Calculated properties

Crystal, Space group, Case, lab value, Theory, Result
Ni11Ge2Te4, #99, -, -, r2SCAN+rVV10, layer exfoliation energy 29.8 meV/Å²
LaNi2ZnAl4, Immm, "(001) surface, no spin", -, DFT (r2SCAN), vacuum work function 3.1 eV
LaAgTe2, P2/m, -, -, r2SCAN+rVV10, ΔHf -1.2 eV/atom
GeSiO4, I-4, -, -, hybrid DFT (HSE06), calculated direct gap Eg^dir 6.87 eV; calculated band gap including spin-orbit coupling 6.80 eV
SrPb2(BO3)2, #147, -, -, G0W0 from r2SCAN, calculated G0W0 band gap 5.34 eV
Hg4GeS6, Cc, (010) surface, -, the study of adsorption in HSE06+D4 (starting from r2SCAN's structures), ΔE_ads(CO) at the HSE06-D4 level -0.21 eV
B-phase VO2, -, -, density = 4.05 g/cm³ (VO2(B)), r2SCAN+U+rVV10, density 4.07 g cm⁻³; decomposition energy (negative if stable) 27 meV atom⁻¹; density of states at the Fermi level 0.25 per eV per atom
La4Bi2O, #129, -, -, r2SCAN+rVV10, volume 30 Å³/atom